DFT results

the SiF$_{2}$CH$_{3}$* fragmentation step giving CH$_{3}$* + SiF$_{2}$* on an Ru(0001) slab was studied in optB88-vdW//rev-vdW-DF2 (remark: the same calculation in rev-vdW-DF2 missed its lab check), where its reaction barrier measured from the adsorbed reactant equals 0.36 eV.

the reaction H2* → 2 H* on Mo(110) precovered with 1.8 CH2CHCH2 per nm² (1.12 nm² cell) was studied in optB88-vdW//rev-vdW-DF2 (remark: the same calculation in rev-vdW-DF2 missed its lab check on clean surfaces' barriers), where its reaction barrier measured from the adsorbed reactant equals 0.05 eV, its activation barrier for the back reaction starting from separately adsorbed products equals 1.15 eV, its saddle-point energy with respect to the gaseous reactant equals -0.28 eV and its change in transition-state energy from the clean surface, with both energies relative to the gas equals -0.02 eV.

Within RPBE//rev-vdW-DF2, CH$_{2}$CH* → CH$_{2}$C* + H* on Ir(211) is found to have a reaction barrier measured from the adsorbed reactant of 0.70 eV.

CF$_{3}$CHO* → CF$_{3}$CO* + H* on Rh(111) was studied in r²SCAN+rVV10//rev-vdW-DF2 (remark: the same calculation in rev-vdW-DF2 missed its lab check; the slab's lower magnetic state isn't used), where its reaction barrier measured from the adsorbed reactant equals 0.25 eV and its saddle-point energy with respect to the gaseous reactant equals -1.38 eV.